Formula & Case & Method & Remark & Result \\
\hline
a-HfO$_2$ slab with 6.7 surface OH per nm² & reaction [C5HF6O2]* + HfCl4 → Cl* + [C5HF6O2]HfCl3* at a full inhibitor layer of hexafluoroacetylacetone (enol) (bound by Hhfac + OH* → C5HO2F6* + H2O; 2.5 per nm²), less one molecule per cell,, 1.19 nm² periodic slab, gas held at 10 Pa & transition-state theory on HSE06-D3(BJ)//r2SCAN+rVV10 & not checked against measurements; a lower path may exist; from a constrained structure, not a true saddle; one patch of a glass that a learned potential made; the reference layer relaxed to a lower form; the top may be a constrained point on the way into the layer; the top of the way in, as none of the reaction's own was located; with estimated vibrations & log10 of the first-order rate constant for reaction of the adsorbed species, in s⁻¹, at 250 °C 3.3 \\
clean TiN(100) surface & reaction Ru(cymene)(chd) → Ru(chd)* + cymene* (Ru(cymene)(chd) = (1,3-cyclohexadiene)(p-cymene)ruthenium) at a full inhibitor layer of bis(dimethylamino)dimethylsilane (bound by SiMe2(NMe2)2 → SiC4H12N* + C2H6N*; 1.1 per nm²), 1.78 nm² supercell & rev-vdW-DF2//r2SCAN+rVV10 & not checked against measurements; from a constrained structure, not a true saddle; its electronic state is in doubt & transition-state energy referenced to the reactants at infinite separation 4.58 eV; activation barrier from the adsorbed state 5.27 eV \\
clean Ru(0001) surface & reaction C2F3O2* → C2F3O* + O* at a full inhibitor layer of CF3COOH (bound by CF3COOH → C2O2F3* + ½ H2; 6.3 per nm²), 1.57 nm² supercell & transition-state theory on rev-vdW-DF2//r2SCAN+rVV10 & r2SCAN+rVV10 missed its lab check on layers' densities and losses; faster ways of decomposing weren't searched; the loss may only thin the layer; the product can fall back, so it assumes a further step that takes 1 s; the products may lie far above their lowest places; with estimated vibrations & log10(net TOF / s⁻¹) at 150 °C, without competing reactions -9.6; log10(net TOF / s⁻¹) at 250 °C, without competing reactions -7.8; log10(net TOF / s⁻¹) at 350 °C, without competing reactions -6.6 \\
amorphous SiO2 with 4.1 OH per nm² & Co(CO)3(NO) adsorbed on a full inhibitor layer of (dimethylamino)trimethylsilane (bound by SiMe3(NMe2) + H* → SiC3H9* + C2H7N; 2.8 per nm²), 1.45 nm² cell & transition-state theory on r2SCAN+rVV10 & not checked against measurements; one patch of a glass that a learned potential made; the slab has a lower form; with estimated vibrations & log10 of the molecular desorption rate constant in s⁻¹ at 150 °C 12.4 \\
clean W(110) surface & reaction [C4H9S]* + WOCl4 → Cl* + [C4H9S]WOCl3 at a full inhibitor layer of butanethiol (bound by BuSH → C4H9S* + ½ H2; 6.1 per nm²), 1.48 nm² supercell & rev-vdW-DF2//r2SCAN+rVV10 & not checked against measurements; from a constrained structure, not a true saddle; the top may be a constrained point on the way into the layer & transition-state energy referenced to the reactants at infinite separation 3.21 eV \\
clean Cu(111) surface & reaction [C4H9S]* + Hf(MeCp)2Me2 → Me* + [C4H9S]Hf(MeCp)2Me (Hf(MeCp)2Me2 = dimethylbis(methylcyclopentadienyl)hafnium) at a full inhibitor layer of butanethiol (bound by BuSH → C4H9S* + ½ H2; 6.1 per nm²), 1.48 nm² periodic slab, gas held at 10 Pa & transition-state theory on rev-vdW-DF2//r2SCAN+rVV10 & not checked against measurements; a structure isn't fully relaxed; a surface atom is drawn up, over an unknown barrier; an inhibitor lifts off the surface, over an unknown barrier; from a constrained structure, not a true saddle; its electronic state is in doubt; the final products' energy is unknown; with estimated vibrations & log10(net TOF / s⁻¹) at 150 °C, without competing reactions -41.1; log10(net TOF / s⁻¹) at 250 °C, without competing reactions -33.7; log10(net TOF / s⁻¹) at 350 °C, without competing reactions -28.7 \\